DFT results

When monoclinic GaAl₃As₂Bi₂ (Cm) is calculated with r2SCAN meta-GGA, the highest zone-centre vibration of the computed cell is 349.0 cm⁻¹.
We ran SevenNet-l3i5 (machine-learned potential) on orthorhombic Fe₄Pd₃Pt (C222) and found that its highest zone-centre vibration of the computed cell is 225.7 cm⁻¹ and its energy of mixing from FePt and FePd in the I41/amd structure is 15.52 meV/atom.
When orthorhombic hafnium disulfide (HfS₂) (Pbcn) is calculated with PET-OMAD-S (machine-learned potential), the highest zone-centre vibration of the computed cell is 404.1 cm⁻¹.
We ran GGA-PBEsol on tetragonal Ta₂Nb₂NiPd (P4mm) (remark: doubtful: the k-mesh, or the interpolation on it, may be too coarse) and found that its highest zone-centre vibration of the computed cell is 252.5 cm⁻¹.
We ran HSE06 hybrid DFT on RbCdIrI2Br2Cl2 (P1) and found that its highest zone-centre vibration of the computed cell is 314.7 cm⁻¹ and its energy of mixing from RbCdIrBr4Cl2 and RbCdIrI4Cl2 in the C2 structure is -2.941 meV/atom.
We ran SevenNet-l3i5 (machine-learned potential) on Co3RhSi8 (P422) and found that its highest zone-centre vibration of the computed cell is 350.3 cm⁻¹ and its energy of mixing from CoSi2 and RhSi2 in the I4/mcm structure is 17.49 meV/atom.
When monoclinic CaZn₂H₃O₃F₃ (Cm) is calculated with GGA-PBEsol, the highest zone-centre vibration of the computed cell is 3259 cm⁻¹ and the energy of mixing from CaHOF and ZnHOF in the R3m structure is 2.783 meV/atom.
When monoclinic Na₂Ni₃ (C2/m) is calculated with PET-OMat-S (machine-learned potential), the highest zone-centre vibration of the computed cell is 305.4 cm⁻¹.
We ran PET-MAD-S 1.6 (machine-learned potential) on RaMg2SeS2 (Immm) and found that its highest zone-centre vibration of the computed cell is 319.2 cm⁻¹ and its energy of mixing from RaMg2S3 and RaMg2Se3 in the Immm structure is 1.187 meV/atom.
When SnPbGe3Si3 (Pm) is calculated with GFN1-xTB (tight binding), the highest zone-centre vibration of the computed cell is 327.3 cm⁻¹.
When HfZrTaNb5S12 (P1) is calculated with HSE06 hybrid DFT, the highest zone-centre vibration of the computed cell is 430.3 cm⁻¹ and the energy of mixing from Zr2TaNb5S12 and Hf2TaNb5S12 in the P1 structure is 0.078 meV/atom.
When monoclinic Ca₂Au₂AsP (Cm) is calculated with PET-OMAD-S (machine-learned potential), the highest zone-centre vibration of the computed cell is 331.8 cm⁻¹ and the energy of mixing from CaAuAs and CaAuP in the P-6m2 structure is 0.291 meV/atom.
We ran HSE06 hybrid DFT on Li2CoSnO4 (P2/m) and found that its highest zone-centre vibration of the computed cell is 602.4 cm⁻¹ and its largest spin moment on one atom is 2.685 μB.
We ran SevenNet-0+D3(BJ) (machine-learned potential) on triclinic SeIBr (P1) (remark: doubtful: it relaxed to a cell whose proportions differ from the given one's by over 8%) and found that its highest zone-centre vibration of the computed cell is 229.0 cm⁻¹.
We ran r2SCAN meta-GGA on monoclinic Mg₃SOSe (Cc) and found that its highest zone-centre vibration of the computed cell is 521.0 cm⁻¹ and its energy of mixing from Mg3S2Se and Mg3O2Se in the Cc structure is 47.56 meV/atom.
We ran r2SCAN meta-GGA on orthorhombic MgCu₂GeTe₂Se₂ (Fmm2) and found that its highest zone-centre vibration of the computed cell is 269.8 cm⁻¹ and its energy of mixing from MgCu2GeSe4 and MgCu2GeTe4 in the I-42m structure is 18.75 meV/atom.